{"formula": "aminated monoclinic HfO2(001) surface with 3.8 NH2 and 3.8 OH groups per nm² (all in bridging sites)", "case": "reaction Mo(CO)6 → Mo(CO)5* + CO, A = 1.06 nm² per cell", "xc": "r2SCAN+rVV10", "remark": "the slab has a lower form", "qB(reacting O, TS) from Bader charge analysis [e]": -1.30, "qB(reacting Mo, TS) from Bader charge analysis [e]": 1.43, "qB(reacting C, TS) from Bader charge analysis [e]": 1.10}